Computed values

Ta3Nb2C5 in Immm, neutral C vacancy (site 1 of 3), 50-atom cell, from the pure elements by PBEsol => formation energy 0.4 eV
rhombohedral manganese(II) oxide in R-3m, neutral vacant manganese site (Va_Mn), under -3.6% of biaxial strain in the (0001) plane, 28-atom cell, O-rich by r²SCAN (remark: doubtful: it includes the strain energy of another functional's geometry) => formation energy -2.3 eV
KNa2AsS4 in I-42m, neutral As-on-Na antisite, 32-atom cell, from the pure elements by AM05 (remark: doubtful: it includes the strain energy of another functional's geometry) => formation energy 3.4 eV
tetragonal La2Rh4AuAs3 in P-4m2, neutral vacant rhodium site (Va_Rh) (site 2 of 3), 30-atom cell, from the pure elements by r²SCAN => formation energy 1.3 eV
hexagonal TiTaAlN in P-6m2, neutral titanium-on-tantalum antisite defect (Ti_Ta), 32-atom cell, from the pure elements by r²SCAN => formation energy -1.2 eV
monoclinic Au3In2Sb in C2/m, neutral interstitial hydrogen (H_i), 36-atom cell, from the pure elements by rev-vdW-DF2 (remark: doubtful: it includes the strain energy of another functional's geometry) => formation energy 0.9 eV
monoclinic CsK3Au2Sb2 in Pm, neutral gold-on-cesium antisite defect (Au_Cs), 32-atom cell, from the pure elements by MS-B86bl (remark: doubtful: it includes the strain energy of another functional's geometry) => formation energy 0.7 eV
ZrNiGe2 in P4/nmm, neutral Zr-on-Ni antisite, 32-atom cell, from the pure elements by BLYP (remark: doubtful: it includes the strain energy of another functional's geometry) => formation energy 1.2 eV
tetragonal Cu2MnSiS4 in I-42m, neutral copper-on-silicon antisite defect (Cu_Si), 32-atom cell, from the pure elements by r2SCAN+rVV10 => formation energy 2.0 eV
triclinic Sc5TeSe5 in P-1, neutral scandium-on-selenium antisite defect (Sc_Se) (site 1 of 3), 33-atom cell, from the pure elements by SevenNet-0 (machine-learned potential) => formation energy 2.6 eV
trigonal RbAg3Te2 in P-3m1, neutral interstitial hydrogen (H_i), 36-atom cell, from the pure elements by r2SCAN+rVV10 (remark: doubtful: it includes the strain energy of another functional's geometry) => formation energy 1.2 eV
hexagonal MgAuIn in P-62m, neutral vacant gold site (Va_Au) (next to 3 In and 6 Mg), 27-atom cell, from the pure elements by r2SCAN+rVV10 (remark: doubtful: it includes the strain energy of another functional's geometry) => formation energy 1.6 eV
tetragonal Ca8PdAu5 in I-4, neutral calcium self-interstitial (Ca_i), 28-atom cell, from the pure elements by r²SCAN => formation energy 1.3 eV
HfTaPd6 in P63/mmc, neutral Hf vacancy, 48-atom cell, from the pure elements by PET-OMAD-S (machine-learned potential) => formation energy 2.8 eV
tetragonal In4GaAs5 in I-4m2, neutral vacant arsenic site (Va_As) (site 1 of 3), 30-atom cell, from the pure elements by HSE06 (remark: doubtful: it includes the strain energy of another functional's geometry) => formation energy 3.1 eV
orthorhombic Pt3Ni5 in Cmmm, neutral vacant platinum site (Va_Pt) (next to 10 Ni and 2 Pt), 32-atom cell, Pt-rich by optPBE-vdW (remark: doubtful: it includes the strain energy of another functional's geometry) => formation energy 1.4 eV
Rh5CuAl4 in P4/mmm, neutral Rh-on-Al antisite (8-fold site), 40-atom cell, from the pure elements by PBEsol => formation energy 3.4 eV
monoclinic NaLa2IrO6 in P2_1/c, neutral vacant oxygen site (Va_O) (site 3 of 3), 40-atom cell, from the pure elements by N12 (remark: doubtful: it includes the strain energy of another functional's geometry) => formation energy 3.6 eV
tetragonal Rb2CaMgSb2 in P-4m2, neutral vacant antimony site (Va_Sb), 24-atom cell, from the pure elements by HSE06 (remark: doubtful: it includes the strain energy of another functional's geometry) => formation energy 3.4 eV
orthorhombic cesium zirconate in Cmcm, neutral vacant zirconium site (Va_Zr), 36-atom cell, from the pure elements by LDA (remark: doubtful: it includes the strain energy of another functional's geometry) => formation energy 16.7 eV
tetragonal K2TiNbO6 in P4mm, neutral vacant oxygen site (Va_O) (site 4 of 4), 30-atom cell, from the pure elements by r²SCAN (remark: doubtful) => formation energy -0.2 eV
orthorhombic NbRuAu in Cmcm, neutral gold-on-niobium antisite defect (Au_Nb), 36-atom cell, from the pure elements by r²SCAN => formation energy 1.0 eV
Y2Sc3In3N8 in P-4m2, neutral Y-on-In antisite (site 3 of 3), 32-atom cell, from the pure elements by PBEsol => formation energy -4.2 eV
tetragonal NaAgF4 in I4/mcm, neutral vacant sodium site (Va_Na), 24-atom cell, from the pure elements by MACE-MPA-0 (machine-learned potential) => formation energy 5.9 eV
rhombohedral Ca2LaFeO6 in R-3, neutral interstitial hydrogen (H_i), 40-atom cell, from the pure elements by r2SCAN+rVV10 (remark: not the ground state) => formation energy -0.8 eV
monoclinic W3MoSe7Te in Pm, neutral tellurium-on-selenium antisite defect (Te_Se) (site 4 of 7), 24-atom cell, from the pure elements by OFR2 (remark: doubtful: it includes the strain energy of another functional's geometry) => formation energy 0.9 eV
trigonal NaCrSe2 in P-3m1, neutral vacant sodium site (Va_Na), 36-atom cell, from the pure elements by r²SCAN => formation energy 2.4 eV
TiTa2Ru6Al3 in P-3m1, neutral Ta vacancy, 36-atom cell, from the pure elements by r2SCAN+SOC (remark: doubtful: it includes the strain energy of another functional's geometry) => formation energy 5.7 eV
tetragonal Ta4Nb in I4/m, neutral vacant tantalum site (Va_Ta), 25-atom cell, Nb-rich by PET-MAD-S 1.6 (machine-learned potential) => formation energy 2.8 eV
cubic Hg3ZnS4 in P-43m, neutral vacant mercury site (Va_Hg), 32-atom cell, from the pure elements by PET-MAD-S 1.6 (machine-learned potential) => formation energy 2.2 eV
trigonal TiSnS4 in P-3m1, neutral titanium-on-tin antisite defect (Ti_Sn), 36-atom cell, from the pure elements by r²SCAN (remark: doubtful: it includes the strain energy of another functional's geometry) => formation energy -2.6 eV
AgGaBr2I2 in P1, neutral Ga-on-Ag antisite, 30-atom cell, from the pure elements by LDA (remark: doubtful: it includes the strain energy of another functional's geometry) => formation energy -0.4 eV